DFT results

Mg guest atoms at the symmetric (10-11)[1-210] tilt boundary of hcp Ru, 1.52 solute atoms per nm²
functional: RPBE
remark: the same calculation in r2SCAN missed its lab check
segregation energy from its most stable site in bulk Ru (negative if bound) (most stable site): -0.30 eV